DFT results

Ga₄P₂AsSb in R3m; r2SCAN (remark: without LO-TO splitting); highest zone-center phonon frequency 369 cm⁻¹
Cr2WHfN4 in P3m1; PET-OMat-S (machine-learned potential); volume 9.7 Å³ per atom
Ni4AgZn5 in P4/mmm, +1.5% uniaxial strain along [110], other dimensions held; PBE; density of states within about 0.2 eV of the Fermi level 0.358 states/eV per atom; energy relative to the unstrained cell 1.514 meV/atom; uniaxial stress, positive in tension 2.748 GPa
GaInSb₂ in P3m1, (0001) plane strained biaxially by +2%, remaining dimensions unchanged; PBEsol (remark: without LO-TO splitting); highest zone-center phonon frequency 197 cm⁻¹
Hf₂FeAgF₁₁ in C2/m; r2SCAN; largest spin moment on one atom 3.740 μB
WCr3O8 in Cmmm, +1.6% biaxial strain in the (001) plane; PBEsol; volume 10.2 Å³ per atom
VTi₃O₆ in Pm, +2% uniaxial deformation along [010]; PBEsol; computed band gap 0.00 eV
TiZrSn₂O₆ in P4mm; MACE-MPA-0 (machine-learned potential) (remark: doubtful: it relaxed to a cell whose proportions differ from the given one's by over 8%); energy relative to the P4/mmm structure -127.3 meV/atom
Sb₂Te₃ in R3̄m, at 3 GPa; PBEsol+D3; computed band gap 0.00 eV [experimental value: Sb2Te3 (R-3m) at ambient pressure: band gap 0.3 eV (300 K)]
AgLiS in Cmcm, +2% biaxial strain in the (010) plane, other dimensions held; LDA; energy relative to the unstrained cell 2.314 meV/atom; mean in-plane stress, positive in tension 1.172 GPa
MoWTe₄, ultrathin sheet, biaxial in-plane strain ε = +2%; PBEsol; computed band gap 0.00 eV
In₆SbBi₅ in Pmm2, (001) in-plane biaxial strain of +2%; PBE; computed band gap 0.00 eV